Computed values

r²SCAN on HSE06 geometries run on diamond cubic Si (space group Fd-3m), defect pair of substitutional Te and substitutional Te, charge +1, spin 1/2, about C3v symmetry, nucleus: Te with 3 Si at 2.56 to 2.57 Å, part of the defect, 2.56 Å from the atom with the most spin (remark: probably depends on the cell's size; the isotropic part lacks core polarization; in a test radical the isotropic part was over 25% off the all-electron value) finished: isotropic hyperfine constant a_iso of tellurium-125 = -1780 MHz, anisotropic ¹²⁵Te hyperfine constant b (A∥ = a + 2b) = -50.0 MHz
PBEsol on HSE06 geometries run on zinc-blende GaP, defect pair of a vacancy on the Ga sublattice and a Te-on-P substitution, charge -1, spin 1/2, about Cs symmetry, nucleus: Te with 3 Ga at 2.60 to 2.63 Å, part of the defect, 3.59 Å from the atom with the most spin (remark: rough, as it's sensitive to the k-mesh; the isotropic part lacks core polarization; in a test radical the isotropic part was over 25% off the all-electron value) finished: isotropic hyperfine constant a_iso of tellurium-125 = 11.3 MHz, anisotropic ¹²⁵Te hyperfine constant b (A∥ = a + 2b) = -14.8 MHz